[DFT (PBEsol)] K3H2F [Immm, #71], pressure: 1.5 GPa (remark: without LO-TO splitting): ω_max(Γ) = 741 cm⁻¹
[HSE06 hybrid DFT] Y3ScC2Se2 [P3m1, #156] (remark: doubtful: it includes the strain energy of another functional's geometry): enthalpy of formation = -1.36 eV per atom
[r2SCAN meta-GGA] BaNiSn2 [R-3m, #166]: mass density = 6.629 g/cc, average nearest-neighbor distance = 2.878 Å, a-axis length = 4.393 Å, unit-cell edge length c = 19.49 Å, Ni-site bond length averaged over the 6 nearest neighbours = 2.671 Å
[r2SCAN+D3(BJ)] Zn8S5Te3 [P3m1]: volume = 22.4 A^3/atom
[vdW-DF3-opt1] Y2Ag [I4/mcm, #140] (remark: without LO-TO splitting): ω_max(Γ) = 141 cm⁻¹
[r2SCAN meta-GGA] CsBi2F7 [Cmmm, #65]: softest optical mode frequency at q = 0 (negative if unstable) = -71.87 cm⁻¹
[TASK] Na2InYI6 [R3, #146]: electron band mass = 1.23 mₑ
[DFT (PBEsol)] Y10CuAu [I4/mmm, #139]: softest optical mode frequency at q = 0 (negative if unstable) = 44.41 cm⁻¹